Ca3 Pt4 Si2 (C2/m), (010) slab, film 4.2 angstroms in thickness by DFT (PBEsol) => surface energy 1.18 J/m²
S2 V1 (Cmce), freestanding sheet, 3-layer by rev-vdW-DF2 => mean distance to the nearest neighbour 2.348 Å, height between the outermost atoms 14.76 Å, mean spacing of the layers 5.890 Å
ordered Hf0.5Ti1.5P (I4mm), (100) slab, film 5.4 angstroms in thickness by DFT (r2SCAN) => surface energy 2.09 J/m²
Al1 Si2 Zr2 (Immm) by DFT (PBEsol) => energy of formation -0.82 eV per atom
Ba1 C2 Fe2 (I4/mmm), Mn incorporated on the Fe sublattice (Mn_Fe), 1 out of 10 by BLYP => density of states within about 0.4 eV of the Fermi level 0.780 states/eV per atom
Cs2 I4 Mg1 (I4/mmm), (100) slab, film 14.5 angstroms in thickness by MS2 => calculated smallest direct gap 3.247 eV
Ba3 Nb4 O12 (Im-3m), neutral Nb vacancy (V_Nb), 38-atom supercell, referenced to the pure elements by DFT (PBEsol) => defect formation energy 7.92 eV
Ge1 Se2 (P4_12_12) by GW (G0W0 from r2SCAN) => calculated band gap 2.35 eV [measured: Ge1 Se2 (amorphous): optical gap 2.25 eV]
At1 I1 Pb1 (Cm) by BEEF-vdW => mean electron mass 0.32 electron masses
S3 Ta1 Te1 W1 (P1), neutral W-on-Ta antisite (W_Ta) (6-fold site), 24-atom supercell, referenced to the pure elements by hybrid DFT (HSE06) (remark: doubtful: it includes the strain energy of another functional's geometry) => defect formation energy 0.99 eV
NaRhF6 (Fm-3m), (001) surface, 4.2 Å film by hybrid DFT (HSE06) => ionization potential 9.39 eV
Ge2 Si2 Sn3 (P1), As incorporated on the Si sublattice (As_Si) (next to 3 Ge and 1 Si), 1 out of 8 by GAM (remark: doubtful) => substitution energy 0.06 eV
alpha-MoO3 (Pnma), V substituting for Mo, 12.5% V by r2SCAN+rVV10 (remark: doubtful) => net spin moment of the cell 1 μB, largest spin moment on one atom 0.718 μB
CaZnAsCl (R-3m), sheet, 2 layers by optB86b-vdW => mean electron mass 0.09 electron masses
Bi1 Cs1 F6 Hg1 (P312) by hybrid DFT (HSE06) => calculated smallest direct gap 4.961 eV
BaRh2Zn (R-3m), (10-10) surface, 7.7 Å film by r2SCAN+SOC => work function 3.36 eV